Crystal, Case, Method, Remark, Result
reaction CH3C(CH2)CH2* + O* → tmm* + OH* on Mo(111), tmm: trimethylenemethane, RPBE//rev-vdW-DF2, -, activation energy relative to the separately adsorbed reactants 0.69 eV
gaseous TiCpCl, name: chloro(cyclopentadienyl)titanium, r²SCAN-D4//ωB97X-D3(BJ), not checked against measurements, IE_v 6.81 eV; adiabatic ionization energy 6.73 eV; vertical EA 0.66 eV
chlorine-passivated germanium (001) surface with 2×1 periodicity, "reaction SiH4(g) + Cl* → H* + SiH3Cl(g) (exchange with a surface group; the two bonds swap partners) at a surface Sn atom next to Ge, 2.56 nm² surface cell", r²SCAN+rVV10, -, "zero-point energy correction to the activation energy from the adsorbed state -0.03 eV; ZPE contribution to the saddle-point energy relative to the separated reactants 0.03 eV; change in the pre-reaction adsorption energy on including ZPE 0.05 eV; ΔE_ZPE of the overall reaction, from separated reactants to separated products 0.01 eV"
hydroxylated m-ZrO2(-111) at a bridging OH coverage of 4.5 nm⁻², "surface O atom (bonded to H and 3 Zr; donating an H bond to O; 1.3 Å below the adsorbate-free surface's top heavy atom) beside reacted tBuCOOH (split into C5H9O2 (on Zr) and H (on O)), surface coverage 0.75 nm⁻²", r²SCAN on r²SCAN+rVV10 geometries, other products may be lower, "ground-state QTAIM charge of O -1.33 e; Bader charge on core-ionised O, counting the hole's positive charge -0.88 e"